Calculated properties

crystal  space group  method  calculated Eg [eV]
YFe2  Fd-3m  RPBE  0.00